First-principles data

formula; symmetry; theory; reflectance at 450 nm [%]; reflectance at 550 nm [%]; reflectance at 633 nm [%]; reflectance at 650 nm [%]
Y₂PdCu₃Ge₄; P4̄m2, tetragonal; r²SCAN; 52; 52; 54; 55
Ni2Al; C2/m; r²SCAN; 51; 59; 62; 63
Cu₅Zn; Cmmm, orthorhombic; r²SCAN; 57; 69; 86; 89
YPd3Sn2; P63/mmc; r²SCAN; 43; 50; 54; 55
LaRuBN; P4/nmm, tetragonal; r²SCAN; 42; 48; 58; 59
TiPd₅In₄; P4/mmm, tetragonal; r²SCAN; 44; 55; 56; 58
ordered Sn₀.₅Ge₀.₅Se; P2₁/m, monoclinic; r2SCAN+rVV10; 63; 63; 61; 61
HfZr₂NiRh₂In₃; Amm2, orthorhombic; r²SCAN; 51; 55; 52; 54
tricopper arsenide; Pmmn, orthorhombic; r²SCAN; 58; 62; 61; 60
TaNbMnB4; Imm2; r²SCAN; 48; 52; 54; 55
Sc₄SnC₂Bi; P6̄m2, hexagonal; r²SCAN; 44; 53; 54; 53
MnFe₃; Pm3̄n, cubic; r²SCAN; 57; 55; 62; 64
CaNi₅Al₇; Imm2, orthorhombic; r²SCAN; 46; 48; 55; 57
Mn₂TiGa; P4/mmm, tetragonal; r²SCAN; 49; 55; 55; 55
Y₃Ni₄Zn₂; Amm2, orthorhombic; r²SCAN; 53; 58; 61; 61
Y₃RhGa₃Sn₂; P6̄2m, hexagonal; r²SCAN; 50; 54; 52; 51